ωB97X-D3(BJ) run on gaseous AlHPh, name: hydrido(phenyl)aluminium finished: q_Hirshfeld(Al) = 0.34 e, Hirshfeld net atomic charge of the lone H substituent at the central Al = -0.16 e, Hirshfeld charge on the phenyl ligand = -0.17 e, Hirshfeld atomic spin population of aluminum = 0.81, Hirshfeld spin on the terminal H bound directly to the central Al = 0.09, Hirshfeld spin population on the phenyl ligand = 0.10
ωB97X-D3(BJ) run on gaseous Al(OAc)3⁺, doublet, rearranged, cation of: tris(acetato)aluminium finished: q_Hirshfeld(Al) = 0.63 e, Hirshfeld atomic spin population of aluminum = 0.00
ωB97X-D3(BJ) run on gaseous AlMe2(OMe)⁺, doublet, cation of: methoxodimethylaluminium finished: q_Hirshfeld(Al) = 0.77 e, minimum Hirshfeld partial charge on any one CH3 ligand = 0.04 e, highest Hirshfeld charge on any one methyl ligand = 0.29 e, sum of Hirshfeld atomic charges over the OCH3 ligand = -0.11 e, Hirshfeld atomic spin population of aluminum = 0.10, Hirshfeld spin population per methyl ligand (minimum value) = 0.17
ωB97X-D3(BJ) run on gaseous AlMe2(OSiH3)⁻, doublet, anion of: dimethyl(siloxo)aluminium finished: q_Hirshfeld(Al) = 0.16 e, net Hirshfeld charge of each methyl (CH3) ligand = -0.34 e, Hirshfeld charge on the siloxo ligand = -0.48 e, Hirshfeld atomic spin population of aluminum = 0.73, Hirshfeld spin population on each methyl ligand = 0.09, Hirshfeld spin population on the siloxo ligand = 0.10
ωB97X-D3(BJ) run on gaseous AlMe3(C2H4), name: (ethylene)trimethylaluminium finished: q_Hirshfeld(Al) = 0.46 e, net Hirshfeld charge of each methyl (CH3) ligand = -0.23 e, Hirshfeld partial charge on the coordinated ethylene = 0.21 e
ωB97X-D3(BJ) run on gaseous AlH2(OEt)⁺, doublet, cation of: ethoxodihydridoaluminium finished: q_Hirshfeld(Al) = 0.74 e, Hirshfeld charge per terminal H on the central Al atom = -0.09 e, Hirshfeld partial charge of the ethoxo group = 0.43 e, Hirshfeld atomic spin population of aluminum = 0.02, Hirshfeld spin on each terminal H bound directly to the central Al = 0.03, Hirshfeld spin population on the ethoxy ligand = 0.91
ωB97X-D3(BJ) run on gaseous AlMe(nBu)⁻, singlet, anion of: butyl(methyl)aluminium finished: q_Hirshfeld(Al) = -0.17 e, methyl ligand charge (Hirshfeld) = -0.39 e, Hirshfeld charge on the butyl ligand = -0.44 e
ωB97X-D3(BJ) run on gaseous AlMe2(NSi2H6)⁺, doublet, cation of: (disilylamido)dimethylaluminium finished: q_Hirshfeld(Al) = 0.67 e, net Hirshfeld charge of each methyl (CH3) ligand = -0.07 e, Hirshfeld charge on the disilylamido ligand = 0.48 e, Hirshfeld atomic spin population of aluminum = 0.03, Hirshfeld spin population on each methyl ligand = 0.03, Hirshfeld spin population on the disilylamido ligand = 0.91